{"compound": "low-density amorphous InGaZnO₄ (5.53 g/cm³)", "system": "Zn atom (bonded to 5 O; 2.37 Å from the defect) at interstitial H (charge +1; as a hydroxyl; nearest metals Zn at 2.3 Å, Zn at 2.4 Å, In at 2.5 Å, Ga at 2.7 Å and Ga at 3.4 Å)", "method": "r2SCAN", "remark": "not checked against measurements; a learned potential made the glass; without the cell's charged background, about 0.2 eV higher per unit of positive charge; with the core hole its sign may differ", "initial-state Zn 1s core-level shift (CLS) from the mean Zn binding energy in the defect-free film [eV]": 0.39, "initial-state chemical shift of the Zn 1s XPS binding energy from the same atom's defect-free value [eV]": 0.01}